compound & space group & case & theory & remark & defect formation energy [eV] \\
\hline
monoclinic AgNiS4 & #13 & neutral Ni_{Ag} defect, 24-atom cell, from the pure elements & HSE06 & doubtful: it includes the strain energy of another functional's geometry & -0.59 \\
tetragonal Ba2O6RuTi & #139 & neutral V_{Ba} defect, 30-atom cell, from the pure elements & r2SCAN & - & 6.96 \\
trigonal Se6Sn2Zr & #164 & neutral Se_{i} defect, 36-atom cell, from the pure elements & rVV10 & - & 1.45 \\
Rb2Zn2OS2 & C2/m & neutral Rb vacancy, 28-atom cell, from the pure elements & r²SCAN+D3(BJ) & - & 3.88 \\